DFT results

crystal	space group	case	functional	remark	⟨d(C–Si)⟩ (defect C, 3 neighbors, 64-site cell, 1 k-point) [angstrom]
diamond cubic Si	Fd-3m	substitutional Sn dopant complexed with C in an interstitial position (Sn_Si–C_i), charge state -1, Cs symmetry	RPBE at r2SCAN's lattice	the defect has a further local mode, which wasn't calculated	1.786